Calculated properties

crystal; symmetry; system; method; electron affinity χ [eV]
orthorhombic GaAl2As3 (100) surface; Pmn2_1, no. 31; 4.0 Å film; TASK; 3.1
tetragonal KBH4 (001) surface; -; 6.5 Å film; DFT-HSE06; 0.7